First-principles data

crystal	symmetry	case	theory	remark	result	experimental value
alpha-O	C2/m	at 6 GPa	rVV10	-	largest on-site spin moment 0.646 μ_B	-
orthorhombic AlZnAsO	Pca2₁	-	hybrid DFT (HSE06)	-	calculated E_gap 1.53 eV	-
rhombohedral AlGeTe₂	R3̄m	on the lattice of InGeTe2	DFT (r2SCAN)	without LO-TO splitting	highest-frequency Γ mode without LO–TO splitting 204 cm-1	-
tetragonal RhTa₅	P4/mmm	-	HSE12	-	lowest zone-center optical phonon frequency (negative if imaginary) 76.90 cm-1	-
InAlWO6	P-31c	+1% biaxial strain in the (0001) plane	hybrid DFT (HSE06)	-	calculated min. direct gap 4.231 eV	-
tetragonal ZnFeY₂C	P4/mmm	-	PBEsol+DMFT	-	maximum long-time d-shell magnetic moment in the paramagnetic phase 0.330 μ_B; maximum equal-time d-shell moment 1.809 μ_B; quasiparticle mass renormalization 1.318	-
orthorhombic-I ZrO2	Pbca	-	DFT (PBEsol)	-	lowest zone-center optical phonon frequency (negative if imaginary) 99.52 cm-1; mean high-frequency relative permittivity 5.562; zero-frequency electronic refractive index (directional average) 2.358	ZrO2 (phase not stated): electronic permittivity 4.8 (from refractive index squared), refractive index 2.2 (at 633 nm)
tetragonal ordered InP₀.₂As₀.₈	I4̄m2	+1.2% biaxial strain in the (001) plane	hybrid DFT (HSE06)	-	calculated min. direct gap 0.382 eV	-